Formula, System, Functional, Remark, Result
pair of neutral Ru and Ag atoms in vacuum, "lowest potential curve found, separated-atom asymptote set to zero", scalar-relativistic r2SCAN, not checked against measurements, interatomic potential energy U(r) at r = 0.35 Å 8235.7 eV; interatomic potential energy U(r) at r = 0.4 Å 5641.4 eV; interatomic potential energy U(r) at r = 0.45 Å 4020.7 eV; interatomic potential energy U(r) at r = 0.5 Å 2966.3 eV; interatomic potential energy U(r) at r = 0.6 Å 1695.4 eV; interatomic potential energy U(r) at r = 0.7 Å 981.3 eV
"bare tungsten(110) versus amorphous SiO2, OH coverage 4.1 nm⁻²", "initial uptake of (cyclopentadienyl)tris(dimethylamido)hafnium after the inhibitor acetylacetone (enol) (100 Pa; a full layer wherever it stays), precursor pressure at the surface 10 Pa", transition-state theory on r2SCAN+rVV10 (no better than guessing on published processes), "this method missed its lab check on sticking probabilities; first steps on ideal surfaces, not a film's selectivity; one patch of a glass that a learned potential made; the slab has a lower form; this approach missed its lab check on selectivity; uptake on W(110) may be too low", base-10 logarithm of the uptake rate on W(110) relative to SiO2 at 150 °C -29.7; base-10 logarithm of the uptake rate on W(110) relative to SiO2 at 250 °C -26.1; base-10 logarithm of the uptake rate on W(110) relative to SiO2 at 350 °C -23.7
amorphous InGaZnO4 (cooled at 270 K/ps), "O atom (bonded to 2 Ga and 1 Zn at 1.84 to 1.99 Å), defect-free, quenched sample 2", DFT-r2SCAN, such values missed their lab check; a learned potential made the glass, C_Q (e²qQ/h) of ¹⁷O 5.47 MHz; asymmetry η_Q of the quadrupole coupling tensor 0.45
O dangling bond (backed by one Ge) near the interface of GeO2 on Ge(001), 5.0 Å from interface 2 on the amorphous GeO2 side, DFT-HSE06, one site in one model; one charge is only metastable; this method missed its lab check, "defect level for the vertical transition from charge 0 to -1, measured from the germanium valence band edge 0.88 eV; lattice relaxation energy following the vertical 0 → -1 transition 0.97 eV; mass-weighted atomic displacement on charge capture or emission, ΔQ (0/-1) 4.3 amu^½ Å"
asymmetric 38.8° grain boundary (-8 -11 10)/(16 -5 -2) (Σ95) in fcc Cu, -, PBEsol + Landauer transport, the same calculation in r2SCAN missed its lab check; may not be converged, ASR (area-specific resistance) 0.205 fΩ m²; ⟨R⟩ for electrons impinging from the (-8 -11 10) grain 17.7 %; ⟨R⟩ for electrons impinging from the (16 -5 -2) grain 20.0 %; Landauer conductance per unit area 0.9176 ×10¹⁵ S/m²
"SiMe3F adsorbed on hydroxylated monoclinic HfO2(-111), with 2.3 terminal OH and 2.3 bridging OH per nm²", "coverage 0.76 per nm², reacted: split into SiC3H9 (on O) and F (on Hf), 1 Si-F bond opened", RPBE-D3//r2SCAN+rVV10, not checked against measurements; other products may be lower, E_ads for reactive adsorption from the gas phase (negative if exothermic) -1.16 eV
"reaction TaBr5(g) + 9/2 SiH3CH3(g) → TaSi2(s) + 5/2 SiBr2(g) + 27/4 H2(g) + 9/2 CH3(g), per TaBr5 consumed", -, optB88-vdW//rev-vdW-DF2, "this method missed its lab check, putting depositions too far uphill", "electronic reaction energy ΔE_r 11.99 eV; ΔG_rxn (200 °C, each gas at 1 bar) 6.01 eV; ΔG_rxn (300 °C, each gas at 1 bar) 4.93 eV; ΔG_rxn (400 °C, each gas at 1 bar) 3.85 eV"
silanol-terminated α-quartz SiO2(0001) slab (geminal SiOH: 9.7 nm⁻²), "N atom (in C8H26N4Sn; bonded to H, 2 C and Sn) of reacted Sn(NMe2)4 (turned into C8H26N4Sn (with H2 from the slab, on O)), at a coverage of 0.70/nm²", r2SCAN ΔSCF on r2SCAN+rVV10 geometries, not checked against measurements; other products may be lower, ΔBE(N 1s) relative to N bound to 2 C and Sn in TDMASn vapor 2.89 eV; initial-state shift ΔE_init(N 1s) relative to N bonded to 2 C and Sn in a free Sn(NMe2)4 molecule 3.22 eV; final-state (screening) part of the N 1s shift (relative to N bonded to 2 C and Sn in gaseous Sn(NMe2)4) -0.33 eV
H-passivated Si(001)-2×1, "band of the Si-H stretch of SiH bonded to Ge and two Si (one mode per cell) at the reacting site after the step H* + H* → H2(g) (with one atom from each of two neighbouring top atoms that aren't dimerised (SiH-H and GeH-H); each site atom also has an outer H), A_cell = 2.4 nm²", r2SCAN+rVV10, the product may have lower forms, average length of the stretching bonds 1.492 Å; Cartesian harmonic force constant k coupling the two atoms along their bond 16.2 eV/Å²
"SiCl(ads) on (Co,Si)-terminated CoSi(100) with O preadsorbed at 10.2 nm⁻²", lateral cell area: 1.17 nm², r2SCAN+rVV10//rev-vdW-DF2, the same calculation in rev-vdW-DF2 missed its lab check on clean surfaces; the surface itself rearranges; the energy of spin polarization is rev-vdW-DF2's; the layer rearranges into a lower form than its reference; an adsorbed state may be short-lived; the layer has a lower arrangement that the search missed; may include a further rebuilding of the surface; the slab's lower magnetic state isn't used, "formation energy relative to SiH4(g), HCl(g) and H2(g) -1.96 eV; coverage-induced change in adsorption energy from the clean surface (positive if weaker) -0.44 eV"
reaction Zn(C2H5)(acac)* → Zn(acac)* + C2H5* on Ni(111), acac: acetylacetonate, harmonic transition-state theory on rev-vdW-DF2, "this method missed its lab check on barriers; no saddle, as the path falls straight to the products", "log10(k_1/s⁻¹), forward step, T = 200 °C 8.3; log10(k_1/s⁻¹), forward step, T = 300 °C 9.0; log10(k_1/s⁻¹), forward step, T = 400 °C 9.4; base-10 logarithm of the per-site reverse rate constant in s⁻¹ at 300 °C and unit coverages 6.8; reactive sticking coefficient at 300 °C (log10) 0.0"
hexagonal La2O3, "Al substituting for La, μ_tot(q = +1) = 1 μB, μ_tot(q = 0) = 0 μB", DFT-HSE06, such energies were too low in their lab check, classical (Franck-Condon) emission energy for radiative electron capture at charge +1 3.35 eV